In5AsSb4 (R3m)
functional: DFT-PBEsol
bulk modulus: 45 GPa

intermetallic Lu2Sn (P63/mmc)
functional: DFT-PBEsol
bulk modulus: 68 GPa

intermetallic ScIr2In (Fm-3m)
functional: DFT (LDA)
bulk modulus: 211 GPa

intermetallic Co2NiPt3Cu6 (C2/m)
functional: EAM (force field)
bulk modulus: 156 GPa

YCoH6 (R-3m)
functional: vdW-DF2
bulk modulus: 76 GPa

CaAlAsO (P63mc)
functional: DFT-PBEsol
bulk modulus: 72 GPa

intermetallic ScFe2In (Fm-3m)
functional: DFT-PBEsol
bulk modulus: 5 GPa

sodium bismuth oxide Na7BiO6 (R3)
functional: MACE-MPA-0 (machine-learned potential)
bulk modulus: 56 GPa

NaRa2O6Cl (Fm-3m)
functional: PET-MAD-S 1.6 (machine-learned potential)
bulk modulus: 85 GPa

NbZr2SiC4 (P3m1)
functional: MACE-MPA-0 (machine-learned potential)
bulk modulus: 153 GPa

lead mercury tin sulfide Pb2HgSn3S6 (C2/m)
functional: DFT-PBEsol
bulk modulus: 47 GPa

IrPt3Si8 (Pm-3m)
functional: DFT (LDA)
bulk modulus: 185 GPa

manganese indium boride Mn2InB2 (Cmmm)
functional: PET-OMat-S (machine-learned potential)
bulk modulus: 153 GPa

Ge
functional: DFT-r2SCAN
bulk modulus: 71 GPa
experiment: bulk modulus 77 GPa (298 K)

Rb2MgGeO4 (I-4)
functional: SevenNet-l3i5 (machine-learned potential)
bulk modulus: 54 GPa

barium niobium tin oxide Ba2NbSnO6 (Fm-3m)
functional: DFT-HSE06
bulk modulus: 142 GPa

zirconium tungsten molybdenum carbide ZrW2Mo2C5 (P3m1)
functional: DFT-PBEsol
bulk modulus: 337 GPa

intermetallic ScTiFe4 (F-43m)
functional: SevenNet-0 (machine-learned potential)
bulk modulus: 150 GPa

intermetallic YZrAl6 (P-6m2)
functional: DFT-PBEsol
bulk modulus: 92 GPa

CaCdSe2 (R-3m)
functional: DFT-PBEsol
bulk modulus: 61 GPa

intermetallic Sc3Pd2Zn (P4/mmm)
functional: DFT-PBEsol
bulk modulus: 107 GPa

intermetallic MgZrCu4 (F-43m)
functional: SevenNet-l3i5 (machine-learned potential)
bulk modulus: 121 GPa

Hf2PbGeO8 (Cmm2)
functional: PET-OMat-S (machine-learned potential)
bulk modulus: 180 GPa

Ba2Cu2HfSe3S2 (C2/m)
functional: MACE-MPA-0 (machine-learned potential)
bulk modulus: 47 GPa